First-principles data

crystal  symmetry  case  functional  remark  result
tantalum disilicide (TaSi2)  P6_222, #180  diffusion of interstitial O, at the highest saddle for diffusion in three dimensions, O next to 2 Si and 1 Ta  r2SCAN  -  Bader charge of O -1.69 e; Bader volume of O 9.3 Å³
OH-terminated amorphous Al2O3 (7.2 OH nm⁻²)  -  O atom (bonded to C and Ti, and to Al of the surface; O-C 1.44 Å, O-Ti 1.99 Å, O-surface Al 1.89 Å) of intact adsorbed Ti(OiPr)4, coverage 0.45 per nm²  r²SCAN on r²SCAN+rVV10 geometries  one small patch, and a learned potential made the glass; the surface is metastable, as it has a lower form; a bond of the surface opens  Bader charge of O (ground state) -1.30 e; Bader charge of O (with the core hole, counting its charge) -0.77 e; adsorbate's gain of Bader electrons with the core hole (which overstates the charge transfer) 0.13
monoclinic zirconia  -  vacancy–Ta defect pair (V_{O}–Ta_{Zr}), charge +1, on the O site with 4 Zr at 2.15 to 2.27 Å  r2SCAN  the vacancy's electrons may be shared out unevenly  Bader charge of O (one atom 2.9 Å from the defect's centre, the lower in value of 2 sorts there) -1.35 e; Bader charge of O (one atom 2.9 Å from the defect's centre, the higher in value of 2 sorts there) -1.27 e; Bader charge of O (one atom 3.0 Å from the defect's centre) -1.28 e; Bader charge of O (one atom 3.2 Å from the defect's centre) -1.37 e; Bader charge of O (one atom 3.4 Å from the defect's centre, the lower in value of 2 sorts there) -1.37 e; Bader charge of O (one atom 3.4 Å from the defect's centre, the higher in value of 2 sorts there) -1.30 e
m-hafnium oxide  -  Sc–S defect pair (Sc_{Hf}–S_{O}), charge -1, on the O site with 3 Hf at 2.04 to 2.14 Å  r2SCAN  -  Bader charge of O (one atom 2.3 Å from the defect's centre, the lower in value of 2 sorts there) -1.35 e; Bader charge of O (mean over 2 atoms 2.3 Å from the defect's centre, the higher in value of 2 sorts there) -1.29 e; Bader charge of O (one atom 2.4 Å from the defect's centre) -1.34 e; Bader charge of O (one atom 2.9 Å from the defect's centre) -1.36 e; Bader charge of Hf (one atom 3.0 Å from the defect's centre, the lower in value of 2 sorts there) 2.58 e; Bader charge of Hf (one atom 3.0 Å from the defect's centre, the higher in value of 2 sorts there) 2.64 e
pristine anatase TiO2(101)  -  O atom (bonded to H and C, and to Ti of the surface; donating an H bond to O) of intact adsorbed acetylacetone (enol), coverage 0.86 per nm²  r²SCAN on r²SCAN+rVV10 geometries  -  Bader charge of O (ground state) -1.24 e; Bader charge of O (with the core hole, counting its charge) -0.77 e; adsorbate's gain of Bader electrons with the core hole (which overstates the charge transfer) 0.11
monoclinic gallium oxide  -  Zr–In defect pair (Zr_{Ga}–In_{Ga}), charge +1, on the Ga site with 6 O at 1.94 to 2.07 Å  r2SCAN  -  Bader charge of O (mean over 2 atoms 3.4 Å from the defect's centre) -1.29 e; Bader charge of Ga (mean over 2 atoms 4.1 Å from the defect's centre) 2.00 e; Bader charge of Ga (one atom 4.2 Å from the defect's centre) 1.92 e; Bader charge of O (one atom 4.7 Å from the defect's centre) -1.30 e; Bader charge of Ga (one atom 4.8 Å from the defect's centre) 1.91 e
Ge(100)-(2×1), with one OH and one H on each dimer, and every OH on the same side of the row  -  O atom (in C9H21O3Ti; bonded to C and Ti; one of 3 alike) of the adsorbed product of the step O-H* + Ti(OiPr)4 → O-Ti(OiPr)3* + iPrOH, coverage 0.78 per nm²  r²SCAN on r²SCAN+rVV10 geometries  the product may have lower forms  Bader charge of O (ground state) -1.17 e; Bader charge of O (with the core hole, counting its charge) -0.70 e; adsorbate's gain of Bader electrons with the core hole (which overstates the charge transfer) 0.18; range of the initial-state O 1s shifts over the like atoms (highest less lowest) 0.12 eV
wurtzite ZnO(10-10) hydroxylated to 3.0 terminal and 3.0 bridging OH plus 3.0 adsorbed H2O per nm²  -  O atom (in CHO2; bonded to C, and to Zn of the surface) of reacted HCOOH (split into CHO2 (on Zn) and H (on O)), coverage 0.75 per nm²  r²SCAN on r²SCAN+rVV10 geometries  other products may be lower  Bader charge of O (ground state) -1.25 e; Bader charge of O (with the core hole, counting its charge) -0.73 e; adsorbate's gain of Bader electrons with the core hole (which overstates the charge transfer) 0.20
NH2/NH-terminated β-Si3N4(0001) with 6.0 NH2 nm⁻² and 6.0 NH nm⁻²  -  O atom (in a molecule with no bond to the surface; bonded to C and Hf; O-C 1.42 Å, O-Hf 1.91 Å) of intact adsorbed Hf(OtBu)4, coverage 0.67 per nm²  r²SCAN on r²SCAN+rVV10 geometries  -  Bader charge of O (ground state) -1.23 e; Bader charge of O (with the core hole, counting its charge) -0.71 e; adsorbate's gain of Bader electrons with the core hole (which overstates the charge transfer) 0.05
ordered Hf0.5Zr0.5O2  Pc, #7  Ta–Ga defect pair (Ta_{Hf}–Ga_{Hf}), polar orthorhombic phase, Hf and Zr in alternate (001) planes, charge 0, atom: O with 1 Ga at 2.06 Å, 2 Zr at 2.17 to 2.36 Å and 1 Ta at 2.21 Å, 2.1 Å from the defect  r2SCAN  -  Bader charge of O (ground state) -1.31 e; change in the Bader charge of O (from the perfect crystal) 0.03 e
hydroxylated α-cristobalite SiO2(101) (single silanols, 4.9 OH/nm²)  -  surface O atom (bonded to Si, and to Si of the adsorbate; 0.1 Å above the adsorbate-free surface's top heavy atom) beside the adsorbed product of the step O-SiHCl2* + O3 → O-SiCl2(OOOH)* (earlier: SiHCl3 binds at O-H and loses Cl as HCl), coverage 0.61 per nm²  r²SCAN on r²SCAN+rVV10 geometries  the product may have lower forms  Bader charge of O (ground state) -1.61 e; Bader charge of O (with the core hole, counting its charge) -0.91 e
HfSiO4  I41/amd  B on Si's site next to P on Si's site, charge 0  r2SCAN  -  Bader charge of O (one atom 1.8 Å from the defect's centre, the lower in value of 2 sorts there) -1.48 e; Bader charge of O (one atom 1.8 Å from the defect's centre, the higher in value of 2 sorts there) -1.42 e; Bader charge of O (mean over 2 atoms 2.0 Å from the defect's centre, the lower in value of 2 sorts there) -1.48 e; Bader charge of O (mean over 2 atoms 2.0 Å from the defect's centre, the higher in value of 2 sorts there) -1.42 e; Bader charge of Hf (mean over 2 atoms 2.7 Å from the defect's centre) 2.73 e; Bader charge of O (one atom 3.3 Å from the defect's centre, the lower in value of 2 sorts there) -1.49 e
W(110)-(2×1) with 0.5 ML of O in threefold hollow sites  -  O atom (in C5MoO5; bonded to C; one of 5 alike) of reacted Mo(CO)6 (split into C5MoO5 (on O) and CO (on W)), coverage 0.88 per nm²  r²SCAN on r²SCAN+rVV10 geometries  other products may be lower  Bader charge of O (ground state) -1.15 e; Bader charge of O (with the core hole, counting its charge) -0.73 e; adsorbate's gain of Bader electrons with the core hole (which overstates the charge transfer) 0.66; range of the initial-state O 1s shifts over the like atoms (highest less lowest) 0.72 eV
(111) facet of In2O3 in the bixbyite structure, hydroxylated to 3.4 bridging OH per nm²  -  O atom (in CH4InO; bonded to H and In; accepting an H bond from O) of the adsorbed product of the step O-InMe2* + H2O → O-InMe(OH)* + CH4 (earlier: InMe3 binds at O-H and loses Me as CH4), coverage 0.56 per nm²  r²SCAN on r²SCAN+rVV10 geometries  the product may have lower forms  Bader charge of O (ground state) -1.31 e; Bader charge of O (with the core hole, counting its charge) -0.79 e; adsorbate's gain of Bader electrons with the core hole (which overstates the charge transfer) 0.19
tantalum nitride (TaN)  P-6m2, #187  brittle cleavage on a (10-10) plane containing an interstitial oxygen layer, WC-type structure, 2.95 O per nm² or 1 per 4 primitive cells of the plane, neutral cell, cut between atomic planes 1.70 Å apart, with N outermost on one side and Ta on the other, with O in the crystal before cleaving  r2SCAN  r2SCAN probably overstates the clean faces' magnetism  Bader charge of O -1.16 e; shortest O-Ta distance 1.863 Å; expansion normal to the sheet 0.20 Å
hexagonal La2O3  P-3m1  Y on La's site next to interstitial O, charge +2, on the O site with 4 La at 2.37 to 2.45 Å  r2SCAN  -  Bader charge of O (mean over 2 atoms 3.5 Å from the defect's centre) -1.44 e; Bader charge of La (one atom 3.7 Å from the defect's centre) 2.08 e; Bader charge of O (mean over 2 atoms 3.8 Å from the defect's centre) -1.38 e; Bader charge of O (mean over 2 atoms 5.3 Å from the defect's centre) -1.42 e
monoclinic HfO2(010) between Mo(110) electrodes with 5.6 more O per nm²  -  added O atom (bonded to 1 Hf at 1.98 Å and 2 Mo at 2.00 to 2.06 Å; 1.5 Å outside the electrode's outer plane) at interstitial O (1.5 Å outside the electrode's outer plane) in a stack  r2SCAN  one small model of the interface  Bader charge of O (ground state) -1.20 e
metal-insulator-metal stack (amorphous SiO2, TiN(001) electrodes, O excess of 1.7 atoms/nm²)  -  O atom (bonded to 2 Si at 1.68 to 1.71 Å and 1 Ti at 2.54 Å; 2.3 Å from the defect's centre; 2.3 Å into the amorphous SiO2 from the electrode's outer plane) at an O vacancy (2.0 Å into the amorphous SiO2 from the electrode's outer plane) in a stack  r2SCAN  one small model of the interface  Bader charge of O (ground state) -1.68 e; gain of electrons on the atom with a core hole (in the bands within about 1 eV of the Fermi level) 0.00
cubic yttrium oxide  -  Hf–F defect pair (Hf_{Y}–F_{O}), charge 0, on the Y site with 6 O at 2.25 to 2.33 Å  r2SCAN  -  Bader charge of O (one atom 4.7 Å from the defect's centre) -1.45 e
rhombohedral perovskite lanthanum aluminate  -  vacancy–Hf defect pair (V_{O}–Hf_{Al}), charge +1, atom: O with 1 Al at 1.86 Å, 1 Hf at 2.01 Å and 4 La at 2.59 to 2.93 Å, 2.0 Å from the defect  r2SCAN  the vacancy's electrons may be shared out unevenly  Bader charge of O (ground state) -1.45 e; change in the Bader charge of O (from the perfect crystal) 0.10 e
antiferrodistortive strontium titanate  -  Ir-on-Ti substitution, charge -1  r2SCAN  -  Bader charge of O (mean over 6 atoms 2.0 Å from the defect's centre) -1.21 e; Bader charge of Sr (mean over 8 atoms 3.4 Å from the defect's centre) 1.62 e; Bader charge of Ti (mean over 3 atoms 3.9 Å from the defect's centre) 2.27 e